KYS2 (R-3m), +2% biaxial strain in the (11-20) plane, other dimensions held
functional: GGA-PBEsol
ε(0): 12.8

orthorhombic PbBa2F6 (Immm, orthorhombic), +0.8% biaxial strain in the (010) plane
functional: GGA-PBEsol
volume per atom: 18.7 Å^3/atom

HfNiP (P-6m2), +2.4% biaxial strain in the (0001) plane
functional: r²SCAN
volume per atom: 14.7 Å^3/atom

tetragonal VCu2AgSe4 (P-42m, tetragonal)
functional: GGA-PBEsol
Debye temperature from elastic constants: 210.1 K

tetragonal Hf2Ba3O7 (I4/mmm, tetragonal), +0.75% biaxial strain in the (100) plane
functional: HSE
theoretical min. direct gap: 5.289 eV

monoclinic Y4MgSe7 (Cm, monoclinic)
functional: MACE-MPA-0 (machine-learned potential)
lowest zone-center optical phonon frequency (negative if imaginary): 42.29 cm⁻¹

orthorhombic AuKH2 (Immm, orthorhombic)
functional: GGA-PBEsol
m_h* (harmonic average over directions): 0.505 m_0

hexagonal Au3YB2 (P6/mmm, hexagonal)
functional: LDA
density of states within about 0.2 eV of the Fermi energy: 0.541 states/eV per atom